Calculated properties

Sn₃Ge₅S₄Se₄, nanosheet by LDA+SOC (remark: doubtful) -> ionization energy 4.77 eV
SbI₃, nanosheet, both in-plane lattice constants changed by +0.8% by PBEsol -> ionization energy 6.14 eV
MoZrS₄, nanosheet, both in-plane lattice constants changed by +3.6% by optB88-vdW -> ionization energy 6.32 eV
GeSSe, sheet by HSE06@PBE (remark: doubtful) -> ionization energy 6.11 eV